PdRb2Br4Cl2 (space group I4/mmm, #139), (101) face, film thickness 17.6 Å by PBEsol → ionization potential 6.00 eV
CrSc2F8 (space group C2/m, #12), (110) face, film thickness 5.1 Å by PBEsol → ionization potential 5.55 eV
alpha-quartz SiO2 (space group P3_221, #154), (0001) face, film thickness 7.3 Å by r2SCAN → ionization potential 8.77 eV [expt.: SiO2 (amorphous): ionisation energy = 9.4 eV]
ScGeTaO6 (space group P4_2nm, #102), (100) face, film thickness 9.3 Å by HSEsol → ionization potential 8.93 eV
BaHfS3 (space group R-3c), (10-10) surface, 4.1 Å film by vdW-DF-C09 → ionization potential 6.02 eV
Zn4HgS3Se2 (space group Imm2, #44), (100) face, film thickness 7.9 Å by LDA → ionization potential 5.69 eV
BiTeS (space group C2/m, #12), (001) face, film thickness 22.5 Å by vdW-DF3-opt2 → ionization potential 4.62 eV
IrCs2Cl4Br2 (space group I4/mmm, #139), (101) face, film thickness 11.9 Å by HSE06 → ionization potential 6.55 eV